formula	symmetry	functional	result
TiNi2Al3	P4/mmm	vdW-DF	formation energy per atom -0.6 eV per atom
Rb2KCl3	P-3m1	PBEsol	static k value 5